compound  symmetry  case  observed  theory  remark  result
Ba2ScSbO6  Fm-3m  Sn substituting for Sb, 1 in 4  -  DFT (PBEsol)  doubtful  net spin magnetization integrated over the cell 0.289 μ_B; maximum site-projected spin moment 0.025 μ_B
TaMoSi  Ima2  (010) surface, 12.0 Å film  -  vdW-DF-cx  -  density of states within about 0.2 eV of the Fermi energy 0.819 states/eV per atom
Ca2Au3Zn4Al  C222  Ag substituting for Zn (site 1 of 3), 1 in 12  -  HSE06 hybrid DFT  -  density of states within about 0.4 eV of the Fermi energy 0.340 states/eV per atom
TaPt5  -  (110)-oriented film, thickness ≈ 14 Å, indexed as {311} in the underlying cubic cell  -  DFT (PBEsol)  -  electron work function 5.43 eV
PtPdCu2  Fm-3m  (110) surface, 8.4 Å film  -  r2SCAN meta-GGA  -  electron work function 5.22 eV
ordered Sn0.5Ge0.5 (100) surface  P2_1  H-terminated 12.6 Å slab  -  PBEsol+D3(BJ)  doubtful: it includes the strain energy of another functional's geometry  surface energy referenced to the bulk and molecular H2 0.768 J m⁻²
MnPd3Pt2  C2  -  -  PBEsol+DMFT  not the ground state  largest screened d-shell local moment in the paramagnetic phase 4.118 μ_B; largest instantaneous d-electron local moment 4.195 μ_B
ferrite (Fe)  -  point defect Pd(Fe), dopant: Pd, 12.5%  -  OFR2  -  density of states within about 0.4 eV of the Fermi energy 0.720 states/eV per atom; DOS spin polarization near EF -44.36 %; net spin magnetization integrated over the cell 19.15 μ_B; maximum site-projected spin moment 2.771 μ_B
high-pressure clinoenstatite (MgSiO3)  C2/c  point defect C(Si), substitution level 1/8  undoped MgSiO3 (enstatite, Pbca): band gap = 8.8 eV (300 K, normal-incidence specular reflectance)  DD-RSH-CAM  -  calculated widest band gap in the vicinity of the Fermi level 9.248 eV; calculated highest occupied to lowest unoccupied eigenvalue gap 9.248 eV
TiNbMo (11-20) surface  P3m1  slab thickness = 11.2 Å  -  rVV10  doubtful: it includes the strain energy of another functional's geometry  surface formation energy 2.40 J m⁻²
Ba2Zn4Ga3Ge  C222  -  -  r2SCAN+rVV10+SOC  -  density of states within about 0.4 eV of the Fermi energy 0.427 states/eV per atom
ordered Si0.5Sn0.5 (001) surface  Fmmm  H-terminated 16.4 Å slab  -  HSE06 hybrid DFT  doubtful: it includes the strain energy of another functional's geometry  surface energy referenced to the bulk and molecular H2 0.771 J m⁻²
RuRh3 (0001) surface  P6_3/mmc  slab thickness = 4.3 Å  -  GAM  doubtful: it includes the strain energy of another functional's geometry  surface formation energy 2.06 J m⁻²
Sc3HfO6  P2_1/m  -  -  r2SCAN meta-GGA  -  E_form -3.66 eV/atom
chalcopyrite MgGeAs2  -  -  -  HSE06 hybrid DFT  -  calculated widest band gap in the vicinity of the Fermi level 1.501 eV; calculated highest occupied to lowest unoccupied eigenvalue gap 1.501 eV
YIrPtSi2 (100) surface  P4/nmm  slab thickness = 8.2 Å  -  optB88-vdW  -  density of states within about 0.2 eV of the Fermi energy 0.531 states/eV per atom